Calculated properties

[r²SCAN+D3(BJ)] monoclinic TaLaN2O [P2_1/m], substitutional germanium on the nitrogen site (Ge_N) (4-fold site), 1-in-12 replacement: ΔE_sub = 4.3 eV
[optB88-vdW] scheelite-type MoCaO4, substitutional vanadium on the calcium site, 1-in-8 replacement: total magnetic moment per cell = 3 μ_B, maximum atom-resolved spin moment = 2.508 μ_B
[PET-OMat-S (machine-learned potential)] tetragonal Ba2SbTe5 [I4mm], substitutional tin on the antimony site (Sn_Sb), 1-in-4 replacement: ΔE_sub = -0.3 eV
[r2SCAN meta-GGA] Cu2ZnCl4 [I-42m], (101) surface, 9.5 Å film: E_surf = 0.1 J/m2
[r2SCAN meta-GGA] tetragonal Al2CoLaMg [P4/mmm], substitutional platinum on the cobalt site (Pt_Co), 1-in-8 replacement: lattice constant a = 4.600 Å, unit cell dimension c = 4.782 Å, ⟨dNN⟩ (dopant site, 6-fold coordination) = 2.440 Å, ΔV_atom/V_atom = 1.617 %
[HSE06 hybrid DFT] cubic MoV [Pm-3m], (110) surface, 8.6 Å thick: calculated Eg = 0.0 eV
[r2SCAN meta-GGA] orthorhombic GaIn2P2Sb [Imm2], (010) surface, 12.5 Å thick: E_vac − E_CBM = 3.7 eV
[DFT (PBEsol)] trigonal Mo2Ti [P-3m1], (0001) surface, 8.3 Å thick: WF = 3.9 eV
[DFT (PBEsol)] rhombohedral TiCaSb2 [R-3m]: D(E) averaged from about 0.4 eV below to about 0.4 eV above EF = 0.485 states/eV per atom
[DFT-LDA] hexagonal RuBe2 [P6_3/mmc], neutral beryllium monovacancy (V_Be) (site 1 of 2), calculated in a cell of 36 atoms: D(E) averaged from about 0.4 eV below to about 0.4 eV above EF = 0.660 states/eV per atom
[PET-MAD-S 1.6 (machine-learned potential)] hexagonal Sn2Al3PtCa3 [P-62m]: atomic volume = 23 Å3/atom
[r²SCAN+D3(BJ)] Hf4ZrSTe9 [Cm], sheet, 2 layers: mean nearest-neighbour distance = 2.811 Å, geometric thickness (center to center of the outermost atoms) = 10.41 Å, average interlayer spacing = 6.775 Å
[r2SCAN meta-GGA] hexagonal Y5Ge3 [P6_3/mcm], neutral interstitial yttrium (Y_i), calculated in a cell of 32 atoms: D(E) averaged from about 0.4 eV below to about 0.4 eV above EF = 0.678 states/eV per atom
[HISS] cubic Ru7Zr4Ge6 [Im-3m]: D(E) averaged from about 0.4 eV below to about 0.4 eV above EF = 0.119 states/eV per atom
[PET-OMAD-S (machine-learned potential)] Tl3InTe2 [Cm]: atomic volume = 33 Å3/atom
[HSE06 hybrid DFT] hexagonal SnAg3Mg3 [P6_3/m], neutral magnesium monovacancy (V_Mg), 28-atom supercell, referenced to the pure elements (remark: doubtful: it includes the strain energy of another functional's geometry): energy of formation = 0.7 eV
[r²SCAN+D3(BJ)] orthorhombic Sn2S2TeSe [Pmc2_1]: enthalpy of formation = -0.4 eV per atom
[DFT (PBEsol)] Sr2PdNi3Sn4 [P-4m2], neutral Sn vacancy (site 2 of 3), 30-atom cell, from the pure elements: energy of formation = 2.4 eV
[vdW-DF-C09] tetragonal W2S5O [I4/mmm]: θD from the mean sound velocity = 349.6 K
[r2SCAN meta-GGA] tetragonal Ga3Co2Mn [P4/mmm], (110) surface, 3.9 Å thick: D(E) averaged from about 0.2 eV below to about 0.2 eV above EF = 0.529 states/eV per atom, spin polarization near the Fermi level = -44.11 %, maximum atom-resolved spin moment = 4.089 μ_B
[vdW-DF-C09] NbV2Ga2 [C2/m], (001) surface, 4.8 Å film: WF = 3.0 eV
[MS1] BaSi2 [C2/m], (010) surface, 8.3 Å film: valence band maximum below the vacuum level = 3.5 eV
[DFT (PBEsol)] tetragonal FeRu4Hf3 [P4/mmm], neutral hafnium-on-iron antisite defect (Hf_Fe), calculated in a cell of 32 atoms (remark: doubtful: the result may have an error that comes from the set-up or the analysis): avg. 1NN radial relaxation around the defect (+ outward, − inward) = 0.044 Å
[DFT (PBEsol)] hexagonal Ga3Ba2Si [P-6m2]: lowest zone-centre optic mode frequency (negative when imaginary) = -39.74 1/cm
[DFT (PBEsol)] rhombohedral Al5InN4As2 [R3], substitutional zinc on the aluminum site (Zn_Al) (site 2 of 3), 1-in-10 replacement (remark: doubtful): total magnetic moment per cell = 0.248 μ_B, maximum atom-resolved spin moment = 0.051 μ_B
[r2SCAN meta-GGA] TiZrHf2Te8, neutral hafnium monovacancy (V_Hf) in a sheet, calculated in a cell of 36 atoms: geometric thickness (center to center of the outermost atoms) = 3.600 Å, avg. 1NN radial relaxation around the defect (+ outward, − inward) = 0.000 Å, maximum change in position of a host atom = 0.295 Å
[HSE06 hybrid DFT] trigonal AlTaN2 [P3m1], (11-20) surface, 7.8 Å thick: calculated Eg = 0.0 eV
[optPBE-vdW] orthorhombic NbK3Se2Te2 [Fmm2], (110) surface, 8.1 Å thick: E_vac − E_CBM = 3.8 eV
[DFT (PBEsol)] BaCeN2 [P63/mmc], neutral N interstitial, 32-atom cell, from the pure elements: energy of formation = 0.4 eV
[PET-MAD-S 1.6 (machine-learned potential)] tetragonal Ag5La4Sr [P4/mmm], (110) surface, 5.3 Å thick (remark: doubtful: the cells may differ in a second way, such as a distortion that only some of them made, so their differences needn't come from the stated change): E_surf = 0.7 J/m2
[DFT (PBEsol)] HfO2 [Pmn21], (100) surface, 8.5 Å film: E_surf = 1.9 J/m2
[DFT-LDA] cubic Fe2MnGe [Fm-3m], (110) surface, 7.9 Å thick (remark: doubtful: it includes the strain energy of another functional's geometry): E_surf = 2.5 J/m2